Calculated properties

## monoclinic ScBiS2 [C2/c, #15], -0.8% [010] uniaxial strain
HSE results
calculated band-gap energy: 0.00 eV

## monoclinic Ca3CoC4 [C2/m, #12], biaxially strained by +0.5% in the (100) plane
GGA-PBEsol results
calculated band-gap energy: 0.00 eV

## zinc-blende InP
SCAN0 results
calculated band-gap energy: 2.26 eV
experimental value: band gap = 1.35 eV (cubic (-43m))

## NiAs-type ScTe [P63/mmc], -1% biaxial strain in the (11-20) plane
TPSS results
calculated band-gap energy: 0.00 eV

## tetragonal CuRh2Pt [I4/mmm, #139]
GGA-PBEsol results
calculated band-gap energy: 0.00 eV

## α-quartz SiO2 [P3221], +2% biaxial strain in the (0001) plane, other dimensions held
GGA-PBEsol results
calculated band-gap energy: 5.62 eV
experimental value: unstrained SiO2 (quartz, P3121): band gap = 9.0 eV (approximate)

## tetragonal CoPd7 [I4/mmm, #139]
HSE results
calculated band-gap energy: 0.00 eV

## cubic TaRhNi4 [F-43m, #216], biaxially strained by -0.75% in the (001) plane
HSE results
calculated band-gap energy: 0.00 eV

## CaPdAuGa2 [I-4m2]
PBEsol+DMFT results
calculated band-gap energy: 0.00 eV

## tetragonal PbSn4SeTe4 [I4mm, #107]
r2SCANh results
remark: doubtful
calculated band-gap energy: 0.53 eV

## monoclinic ordered LaYP0.5Sb0.5Bi [P2/m, #10], biaxially strained by -2.4% in the (100) plane
HSE results
calculated band-gap energy: 0.00 eV

## hexagonal Zr4AuSnC2 [P-6m2, #187]
r²SCAN results
calculated band-gap energy: 0.00 eV

## BaSrAlTaO6 [F-43m]
B3LYP results
calculated band-gap energy: 5.47 eV

## Pb3Sn3S4Se2 [P3m1], +2% uniaxial strain along [0001], other dimensions held
B3PW91 results
calculated band-gap energy: 1.04 eV

## trigonal WHfSe3Te [P3m1, #156], keeping the WTiSe3Te lattice
OFR2 results
calculated band-gap energy: 0.00 eV

## Na2YAgI2Br4 [P1]
WC results
calculated band-gap energy: 3.00 eV

## rhombohedral Hf3W2 [R-3m, #166]
GGA-PBEsol results
calculated band-gap energy: 0.00 eV

## tetragonal B3N2Sb [P-4m2, #115]
vdW-DF3-opt1 results
calculated band-gap energy: 0.00 eV

## h-BN [P63/mmc], +1.2% shear strain between [11-20] and [0001]
r2SCAN+rVV10 results
calculated band-gap energy: 4.72 eV
experimental value: unstrained BN (hexagonal, P63/mmc): band gap = 5.9 eV

## Li2Ga2STe3 [C2]
DD-r2SCANH results
calculated band-gap energy: 3.08 eV

## orthorhombic Al4CO4 [Cmc21, #36], +0.75% [001] uniaxial strain
DD-RSH-CAM results
calculated band-gap energy: 6.66 eV

## monoclinic Te2AsPCl2 [Pm, #6]
r2SCAN+D3(BJ) results
calculated band-gap energy: 0.96 eV

## orthorhombic ordered Ga0.75Al0.25P [Amm2, #38]
HSE results
calculated band-gap energy: 2.25 eV

## SrLa2O4 [Fd-3m]
HSE results
calculated band-gap energy: 5.14 eV